First-principles data

At the ωB97X-D3(BJ) level, the gas-phase silylation reaction WO₂Cl₂ + Si₂H₆ → WO₂(SiH₃)Cl + SiH₃Cl shows a d(W–Si) of the new bond in the first product of 2.56 angstrom, a Mayer bond order of the new W-Si bond in the first product of 0.95, a Hirshfeld charge of W in the first product of 0.68 e, a r(Si–Cl) for the bond formed in the second product of 2.05 angstrom, a MBO of the newly formed Si–Cl bond in product 2 of 1.13 and a q_Hirshfeld(Si) in product 2 of 0.34 e.